Simulation summary

r2SCAN+rVV10 predicts that the reaction Bi (adatom) + Ge (top layer) → Bi (top layer) + Ge (adatom) (incorporation of an adatom) on unpassivated, adsorbate-free Ge(001) surface, 2×1 (cell cross-section 2.56 nm² parallel to the surface) has a mean length of the Bi atom's bonds to the host (as an adatom) of 2.77 Å and a mean length of the Bi atom's bonds to the host (in the top layer) of 2.76 Å.
r2SCAN+rVV10 predicts that a neutral Bi atom on As's site in bare GaAs(110) surface (cell cross-section 1.35 nm² parallel to the surface) has a mean length of the Bi atom's bonds to the host (in the top atomic layer) of 2.70 Å, a mean length of the Bi atom's bonds to the host (in the second atomic layer) of 2.66 Å, a mean length of the Bi atom's bonds to the host (in the third atomic layer) of 2.65 Å, a mean length of the Bi atom's bonds to the host (in the fourth atomic layer) of 2.63 Å and a mean length of the Bi atom's bonds to the host (in the sixth atomic layer) of 2.63 Å.